DFT results

GaN (gallium nitride), Rh replacing Ga, charge state +2
functional: r²SCAN
distance between Rh and its 3 nearest N neighbours: 1.93 Å
k_stretch(Rh–N) for the 3 nearest N atoms: 10.7 eV/Å²
Rh–N distance (4th nearest N atom): 1.96 Å
Rh–N stretching force constant for the 4th nearest N atom: 9.6 eV/Å²